Simulation summary

Crystal; Space group; Functional; Remark; Formation energy [eV per atom]
Ba2CuF6; Cmce; HSE06; -; -3.34
Cu4CoSnSiS7; P1; PET-OMat-S+D3(BJ) (machine-learned potential); not the ground state; -0.45
Ir2CuO6; P4_2/mnm; r2SCAN; -; -0.82
Ta3Ti2Ru7; P-3m1; PET-OMat-S (machine-learned potential); -; -0.17